With r2SCAN, we obtain for Ga₂Al₃P₃As₂ (#160) ((0001) in-plane biaxial strain of +1%) a total (electronic + ionic) dielectric constant of 11.
With r2SCAN, we obtain for Re₂CoSn₃ (#65) a volume per atom of 19 Å³/atom.
With MACE-MPA-0 (machine-learned potential), we obtain for RhCuAl6 (P4/mmm) a volume per atom of 15 Å³/atom.
With HSE06+D3, we obtain for Mg₂Al₂S₂Se₃ (#164) ([11̄00] axis strained uniaxially by -1.5%) a lowest q = 0 optical phonon frequency ν_opt (minus sign if imaginary) of 36.80 1/cm.
With HSE06, we obtain for half-Heusler MgCuSn (remark: doubtful: it includes the strain energy of another functional's geometry) a ΔEf of -0.2 eV/atom.
With PET-OMAD-S+D3(BJ) (machine-learned potential), we obtain for WMoS4 (P-6m2) (-1% uniaxial strain along [11-20]) (remark: without LO-TO splitting) a highest-frequency Γ mode without LO–TO splitting of 471 1/cm.
Calculations on TiNb2Sn (Ama2) with r2SCAN yield a ΔEf of -0.3 eV/atom.
With LDA, we obtain for LaScSe2O2 (Aea2) a ΔEf of -2.6 eV/atom.